Simulation summary

r²SCAN-L predicts that CuRuMg2 (space group P4/mmm) (+3% (110) biaxial strain) has a V/N of 15.5 A^3/atom.